Computed values

ScMnCo$_2$ (No. 225)
functional: r2SCAN meta-GGA
volumetric mass density: 6.83 g/cm3
atomization energy per atom: 4.37 eV per atom
total DOS at the Fermi energy: 0.59 per eV per atom

Li$_3$NiO$_3$ (No. 149)
functional: r2SCAN meta-GGA
volumetric mass density: 3.57 g/cm3
decomposition energy ΔE$_d$ (compound minus competing phases): 158 meV/atom
atomization energy per atom: 4.14 eV per atom

MgH$_2$P$_2$O$_5$ (No. 5)
functional: DFT (PBE)
volumetric mass density: 1.12 g/cm3
atomization energy per atom: 4.69 eV per atom

Li$_2$BaZnSbAs (No. 12)
functional: DFT (PBE)
volumetric mass density: 4.78 g/cm3
decomposition energy ΔE$_d$ (compound minus competing phases): 1 meV/atom
atomization energy per atom: 2.73 eV per atom

hexagonal perovskite barium nickelate
functional: r2SCAN+rVV10
volumetric mass density: 6.24 g/cm3
atomization energy per atom: 5.16 eV per atom

SrGaSiH (No. 156)
functional: r2SCAN meta-GGA
volumetric mass density: 4.13 g/cm3
decomposition energy ΔE$_d$ (compound minus competing phases): -18 meV/atom
atomization energy per atom: 3.42 eV per atom

CdIn2Se4 (P-42m)
functional: r2SCAN+rVV10
volumetric mass density: 5.46 g/cm3
decomposition energy ΔE$_d$ (compound minus competing phases): -21 meV/atom
atomization energy per atom: 3.20 eV per atom
experimental value: density 5.54 g/cm³ (tetragonal pseudocubic)

Li$_3$VS$_4$ (No. 121)
functional: r2SCAN meta-GGA
volumetric mass density: 2.02 g/cm3
decomposition energy ΔE$_d$ (compound minus competing phases): 64 meV/atom
atomization energy per atom: 3.85 eV per atom